Calculated properties

Ba2Ir2Al3 in C2/m / r²SCAN / elastic constant (C46): 5.7 GPa
TiTaO4 in I4_1md / r2SCAN+U shifted to the HSE06 gap / refractive index at long wavelengths: 2.24 / electronic permittivity: 5.03 / refractive index at 589 nm: 2.37 / birefringence at long wavelengths: 0.141 / birefringence at 589 nm: 0.253 / onset of direct absorption at 1 per μm: 2.43 eV
SrAu2Al3 in C2/m / r²SCAN / nearest neighbours (Au–Al): 2.50 Å / nearest neighbours (Sr–Au): 3.27 Å
SnNS in P2_1/c / r2SCAN+rVV10 / elastic constant (C46): -7.9 GPa
BaHgF6 in R-3m / r²SCAN / mean Bader basin volume (Ba): 23.1 Å³ / mean Bader basin volume (Hg): 14.5 Å³ / mean Bader basin volume (F): 14.5 Å³
MnFe in Cm / r²SCAN / calculated band gap: 0.0 eV
SrAg2CoF8 in P1 / r2SCAN+U / electron mass (at 3° from c): 2.6 m_e / electron mass (at 9° from the normal to the bc plane): 18 m_e
Li2Mg2NiPtIn2 in P-4m2 / r²SCAN / reflectance (450 nm): 33 % / reflectance (550 nm): 57 % / reflectance (633 nm): 61 % / reflectance (650 nm): 62 %